{"formula": "orthorhombic MgCd2Zn2S5", "sg": "No. 44", "xc": "GGA-PBEsol", "enthalpy of formation [eV per atom]": -0.86}
{"formula": "cubic ErPdCu4", "sg": "No. 216", "case": "Zn_Pd center, 1 out of 4", "xc": "HSE", "remark": "doubtful: the cells may be in different spin or electronic states, so their differences needn't come from the stated change", "near-Fermi-level density of states (DOS, window half-width ≈ 0.4 eV) [states/eV per atom]": 0.372, "spin polarization around the Fermi energy [%]": 0.74, "total spin moment ms of the cell [Bohr magnetons]": 12.5, "largest local spin magnetic moment μ_spin [Bohr magnetons]": 3.040}